{"formula": "CsRb3Sn4Bi4", "sg": "Cm", "xc": "HSE06", "remark": "doubtful: it includes the strain energy of another functional's geometry", "CsSnBi–RbSnBi mixing energy (P63mc endmembers as reference) [meV atom⁻¹]": 0.699}